First-principles data

| Formula | Symmetry | System | Method | Remark | Result |
|---|---|---|---|---|---|
| NaCu4S2O2 | P3m1 | - | MACE-MPA-0 (machine-learned potential) | - | highest zone-centre vibration of the computed cell 616.9 cm⁻¹ |
| ordered Cd0.2Hg0.8Te | I-4m2 | - | PBEsol+D3 | - | bulk modulus 49 GPa |
| Cd3SSe2 | Cm | neutral missing cadmium atom (V_Cd) (site 4 of 6), cell size N_atoms = 36 | PBE0 | - | calculated widest gap near the Fermi level 1.311 eV; largest spin moment on one atom 0.298 μB |
| Mg3In2SiO8 | P1 | neutral In vacancy (site 1 of 2), 28-atom cell, from the pure elements | DFT-PBEsol | doubtful: it relaxed to a cell whose proportions differ from the given one's by over 8% | defect formation energy 9.0 eV |
| CrFeAs2 | Pmc21 | (010) surface, 18.1 Å film | DFT-PBEsol | - | net moment 0.6 μB per atom |
| Pb3SiGe4 | P-43m | - | AM05 | - | density of states within about 0.4 eV of the Fermi level 0.155 states/eV per atom; highest zone-centre vibration of the computed cell 321.2 cm⁻¹; energy of mixing from SiGe and PbGe in the F-43m structure 48.31 meV/atom |
| TaNbO5 | Pmc21 | neutral missing tantalum atom (V_Ta), cell size N_atoms = 28 | RPBE | - | net spin moment of the cell 4.995 μB; largest spin moment on one atom 1.154 μB |
| TaVSb2O10 | Cm | - | DFT-PBEsol | doubtful: the cell and its end members may not have kept one structure | energy of mixing from TaSbO5 and VSbO5 in the Pm structure -2.623 meV/atom |
| CsAlO2 | Fd-3m | chlorine on the oxygen site (Cl_O), site fraction 1/16 | DFT-r2SCAN | - | calculated widest gap near the Fermi level 5.041 eV; calculated gap between filled and empty levels 0.000 eV |
| GaAl3B2N6 | Cm | neutral gallium-on-aluminum antisite (Ga_Al) (site 1 of 3), cell size N_atoms = 36 | DFT-r2SCAN | - | calculated widest gap near the Fermi level 4.479 eV; calculated gap between filled and empty levels 4.479 eV |
| Heusler ScAu2In(110) surface | - | 4.7 Å slab | DFT-r2SCAN | - | density of states within about 0.2 eV of the Fermi level 0.649 states/eV per atom |
| GaB2P3 | Cmc21 | - | MACE-MPA-0 (machine-learned potential) | - | shear modulus (Hill average) 55.31 GPa; Young's modulus (Hill average) 139.8 GPa; Poisson's ratio (Hill average) 0.264; Vickers hardness (empirical estimate) 8.352 GPa |